DFT results

compound  symmetry  system  theory  remark  result
stannite copper manganese tin sulfide(001) slab  I-42m, #121  terminated by half a layer of Cu, with 2 S beneath  r²SCAN  -  calculated band gap at the surface 0.51 eV
NaCl-type strontium monosulfide  -  Cr(Sr) center  r2SCAN+rVV10 with HSE06 band edges  -  unpaired-electron count n_unp at a net charge of +1 3; unpaired-electron count n_unp at a net charge of 0 4; unpaired-electron count n_unp at a net charge of -1 5
F7 K3 Zn2  I4/mmm, #139  V(K) center, site 4e at 0 0 0.18, in the growth that favours it most  r2SCAN with HSE06 band edges  further charges may be stable  energy of defect formation with the Fermi level at the gap centre -1.01 eV
Cu2 Ge1 Mg1 Se4(101) slab  I-42m, #121  terminated by half a layer of Mg, with Se beneath, from the bulk band edges  HSE  -  ionization energy 6.02 eV
Be1 Cd1 S2  I-42d, #122  substitutional vanadium on the Cd site, in the growth that favours it most  r2SCAN with HSE06 band edges  -  E_form at the VBM (q = +3) -0.44 eV; E_form at the VBM (q = +2) -0.70 eV; E_form at the VBM (q = +1) -0.61 eV; E_form at the VBM (q = 0) 1.17 eV; E_form at the VBM (q = -1) 4.63 eV; E_form at the VBM (q = -2) 8.80 eV
magnesium orthogermanate (Mg2GeO4)  Imma, #74  Ge(Mg) center, site 4c at 0.25 0.25 0.25, in the growth that favours it most  r2SCAN with HSE06 band edges  further charges may be stable  E_form at the VBM (q = +2) -5.91 eV
Ti4ZnN2  Cmcm  -  r²SCAN  -  atomic volume 12.3 Å3/atom
cubic Laves phase NbCr2(111) slab  -  terminated by half a layer of Cr, with Nb beneath  r²SCAN  -  γ_surf 3.40 J/m2